Calculated properties

HSE06 run on alpha-AlF3 (R-3c), K interstitial (K_i) finished: nearest-neighbour distance dNN of K (neighbour: F), charge +1 = 2.29 Å